DFT results

| Compound | Space group | System | Method | Remark | Result |
|---|---|---|---|---|---|
| vanadium carbide (VC) | Fm-3m | - | r2SCAN | - | Bader charge of V (on the site beside 6 C) 1.60 e; Bader charge of C (on the site beside 6 V) -1.60 e |
| V atom occupying an Ta site in amorphous Ir45Ta55 | - | average over sites | r2SCAN | a learned potential made the glass | Bader charge of V 0.81 e; Bader volume of V 10.4 Å³; magnetic moment of V 0.3 μB; distance from V to its nearest atom 2.57 Å |